DFT results

formula  symmetry  case  method  remark  binding energy to the dislocation (positive = attractive) at a Fermi level 0.57 eV above the VBM [eV]  binding energy to the dislocation (positive = attractive) at a Fermi level 1.74 eV above the VBM [eV]
SiC  P6_3mc  Mg substituting for Si at the Si core of an intrinsic (vacancy-type) Frank partial, polytype 4H, Burgers vector b = 1/4[0001], line sense ⟨11-20⟩, fault lying in (0001), best core structure located, defects 12.3 Å apart along the core  r2SCAN  this method missed its lab check in Si; the clean core has a lower form, which was corrected for; the core shifts or is rebuilt, so it depends on the defects' spacing  3.81  2.15